First-principles data

RhCl adsorbed on Rh(211) precovered with 7.5 O per nm², 1.07 nm² cell | rev-vdW-DF2 (remark: the layer rearranges into a higher form than its reference, and a lower one may exist) | shortest bond from adsorbate Rh to surface Rh 2.56 Å | nearest surface Rh distance from adsorbate Cl 2.42 Å | internal Rh-Cl bond length of the adsorbate 2.32 Å